formula, space group, theory, result
monoclinic ordered Ba0.5Sr1.5MgAs2, Cm, r2SCAN meta-GGA, average nearest-neighbor distance around As (CN = 2) 2.751 Å
monoclinic As4Ba3In2, C2/c, r2SCAN meta-GGA, average nearest-neighbor distance around As (CN = 2) 2.697 Å
triclinic ordered HgAs0.25P1.75, P1, r2SCAN meta-GGA, average nearest-neighbor distance around As (CN = 2) 2.306 Å
monoclinic ordered Ba0.5Sr1.5MgAs0.5P1.5, Cm, r2SCAN meta-GGA, average nearest-neighbor distance around As (CN = 2) 2.788 Å; average nearest-neighbor distance around P (CN = 2) 2.666 Å
orthorhombic AsBaBiCaZn, Cmc2_1, r2SCAN meta-GGA, average nearest-neighbor distance around As (CN = 2) 2.605 Å